Simulation summary

Q: What does HSE12s give for a (101) film of Hf3Ru2Pd (≈12-Å-thick layer, film plane {310} in the underlying cubic frame, outermost Ru exchanged for Fe)?
A: The net magnetization is 0.10 Bohr magnetons per atom.

Task: estimate the r2SCAN+rVV10 result for Sc4ZrNi5 (space group P4/mmm).
Answer: DOS within ~0.2 eV of EF 0.747 states/eV per atom

Q: What does HSE12 give for IrCuAl6 (space group P4/mmm)?
A: The DOS within ~0.4 eV of EF is 0.318 states/eV per atom.

Q: What does MACE-MPA-0 (machine-learned potential) give for Mg4Au2In (space group R-3m)?
A: The volume is 20.8 Å³ per atom.

Q: What does N12 give for the neutral V_{Sr} defect in Sr2RuAlO6 (space group Fm-3m) (pure-element reservoirs, 40-atom supercell) (remark: not the ground state; doubtful: it includes the strain energy of another functional's geometry)?
A: The energy of formation is 6.95 eV.

Task: estimate the r2SCAN result for Zr5RuSb3 (space group P6_3/mcm).
Answer: lattice parameter a 8.694 Å and lattice constant c 5.863 Å

Task: estimate the PET-OMAD-S (machine-learned potential) result for CuAg3Si2S2Se4 (space group P1).
Answer: volume 21.6 Å³ per atom

Task: estimate the HSE06 result for the Cl_{Br} defect (2-fold site) in TlPbBr3 (space group Cmcm) (1/18 substitution).
Answer: calculated widest DOS gap near the Fermi level EF 3.307 eV and calculated ε(lowest unoccupied) − ε(highest occupied) 3.307 eV

Task: estimate the r2SCAN+D3(BJ)+SOC result for V substituting for Sn in D019 Ti3Sn (space group P63/mmc) (1 in 6).
Answer: DOS within ~0.4 eV of EF 1.057 states/eV per atom

Task: estimate the PBEsol result for the (100) surface of CaTiN2 (space group Pmmn) (9.0 Å film).
Answer: surface energy σ 1.33 J m⁻²

Q: What does r2SCAN give for Ag4MnCoAl2S8 (space group C2)?
A: The enthalpy of formation is -0.65 eV atom⁻¹.

Q: What does PBEsol+DMFT give for the (110) surface of Sc5CoAg4 (space group P4/mmm) (4.6 Å film)?
A: The maximum long-time d-shell magnetic moment in the paramagnetic phase is 0.133 μ_B, the max. instantaneous d moment is 1.441 μ_B and the quasi-particle mass in units of the bare band mass is 1.036.